Computed values

crystal, symmetry, case, theory, calculated band gap [eV]
ordered PbS0.75Se0.25, Amm2, -, LDA, 0.88
AuAg intermetallic, R-3m, -, HSE06, 0.00
C14H4Cl6N4, P-1, -, PBEsol+D3, 1.78
SrMoWS6 (strontium molybdenum tungsten sulfide), C2/c, -, B3LYP, 1.60
BaZr4O9 (barium zirconium oxide), Pmmn, same cell size and shape as BaTi4O9, PBEsol, 2.88
Li14Mn2O9, P-3, -, HISS, 4.94
V2SnO6, P-31m, spins alternating (0001) planes, PBEsol+SOC, 0.00
C6H16O4P2, P-1, P = 4 GPa, B1WC, 4.43